Computed values

NbZrGe2O8 (space group P-42m); DFT (r2SCAN); density of states within about 0.4 eV of the Fermi level 0.143 states/eV per atom
Sr4Se3 (space group R-3m); PET-OMat-S (machine-learned potential); lowest optical phonon at the zone centre (negative if imaginary) 38.78 cm⁻¹
Pb2HfTiO6 (space group Fm-3m); RPA@r2SCAN; energy of formation -2.6 eV per atom
KLiZn3O4 (space group Cm); hybrid DFT (HSE06); volume 12 Å³ per atom